| compound | system | method | remark | result |
|---|---|---|---|---|
| P-doped Σ11(332)[1-10] symmetric tilt grain boundary in bcc Mo | interstitial solute, N/A = 4.3 nm⁻² | r²SCAN + Landauer transport | this method missed its lab check on pure metals' clean boundaries; the solute changed the boundary's structure; may not be converged | specific resistance added to the clean boundary's 0.335 fΩ m²; specific resistance 1.25 fΩ m²; mean electron reflection probability 60.1 %; Landauer conductance per area 0.4809 ×10¹⁵ S/m² |
| C-doped asymmetric (8 -9 1 5)/(4 -3 -1 -15) grain boundary (86°) in hcp Ru | putative ground state, 1.93 solutes/nm² | PBEsol + Landauer transport | the same calculation in r2SCAN missed its lab check on pure metals' clean boundaries | specific resistance added to the clean boundary's 0.011 fΩ m²; specific resistance 0.827 fΩ m²; mean electron reflection probability (incident from the (8 -9 1 5) grain) 54.5 %; mean electron reflection probability (incident from the (4 -3 -1 -15) grain) 60.4 %; Landauer conductance per area 0.6946 ×10¹⁵ S/m² |
| fcc Rh Σ3(112)[1-10] symmetric tilt GB with C solute | interstitial solute, N/A = 1.41 nm⁻² | r²SCAN + Landauer transport | this method missed its lab check on pure metals' clean boundaries; may not be converged | specific resistance added to the clean boundary's 0.002 fΩ m²; specific resistance 0.369 fΩ m²; mean electron reflection probability 46.0 %; Landauer conductance per area 1.248 ×10¹⁵ S/m² |
| zinc at the Σ13 (320) symmetric tilt boundary about the [001] axis in fcc copper | replacing Cu, 1.45 solute atoms per nm² | LAK + Landauer transport | the same calculation in r2SCAN missed its lab check on pure metals' clean boundaries; may not be converged | specific resistance added to the clean boundary's -0.006 fΩ m²; specific resistance 0.114 fΩ m²; mean electron reflection probability 11.7 %; Landauer conductance per area 1.027 ×10¹⁵ S/m² |
| solute S at the asymmetric Σ75 (3 -4 0)/(2 -11 10) interface between two CsCl-type NiAl grains misoriented by 52.2° | putative ground state, 3.25 solutes/nm² | LAK + Landauer transport | the same calculation in r2SCAN missed its lab check on pure metals' clean boundaries; the solute changed the boundary's structure; may not be converged | specific resistance added to the clean boundary's 0.266 fΩ m²; specific resistance 1.04 fΩ m²; mean electron reflection probability (incident from the (3 -4 0) grain) 51.5 %; mean electron reflection probability (incident from the (2 -11 10) grain) 52.1 %; Landauer conductance per area 0.4964 ×10¹⁵ S/m² |
| C-doped Σ5 (310)[001] symmetric tilt grain boundary in fcc Ir | interstitial solute, N/A = 1.07 nm⁻² | r²SCAN + Landauer transport | this method missed its lab check on pure metals' clean boundaries; may not be converged | specific resistance added to the clean boundary's -0.011 fΩ m²; specific resistance 0.778 fΩ m²; mean electron reflection probability 61.4 %; Landauer conductance per area 0.7891 ×10¹⁵ S/m² |
| RuAl (CsCl structure) Σ3 (112)[1-10] STGB containing Mn substituted for Al | solute coverage 2.29 atoms/nm² | LDA + Landauer transport | the same calculation in r2SCAN missed its lab check on pure metals' clean boundaries; what a magnetic solute adds depends strongly on the functional; the functionals differ on the solute's moment; may not be converged | specific resistance added to the clean boundary's 0.317 fΩ m²; specific resistance 0.936 fΩ m²; mean electron reflection probability 56.1 %; Landauer conductance per area 0.6000 ×10¹⁵ S/m² |
| B interstitial at the (101)[010] symmetric tilt GB of θ-CuAl2 | solute coverage 1.08 atoms/nm² | r²SCAN + Landauer transport | this method missed its lab check on pure metals' clean boundaries; a lower structure of the clean boundary exists; may not be converged | specific resistance added to the clean boundary's 0.066 fΩ m²; specific resistance 0.734 fΩ m²; mean electron reflection probability 41.8 %; Landauer conductance per area 0.5690 ×10¹⁵ S/m² |
| L1_2-Al3Sc Σ5(310)[001] STGB with interstitial H | solute coverage 1.89 atoms/nm² | r²SCAN + Landauer transport | this method missed its lab check on pure metals' clean boundaries; may not be converged | specific resistance added to the clean boundary's 0.13 fΩ m²; specific resistance 1.92 fΩ m²; mean electron reflection probability 52.6 %; Landauer conductance per area 0.2742 ×10¹⁵ S/m² |
| interstitial O at the Σ5 (310)[001] symmetric tilt grain boundary in fluorite CoSi2 | solute coverage 1.12 atoms/nm² | PBEsol + Landauer transport | the same calculation in r2SCAN missed its lab check on pure metals' clean boundaries; a lower structure may exist; may not be converged | specific resistance added to the clean boundary's -0.040 fΩ m²; specific resistance 2.19 fΩ m²; mean electron reflection probability 63.9 %; Landauer conductance per area 0.2922 ×10¹⁵ S/m² |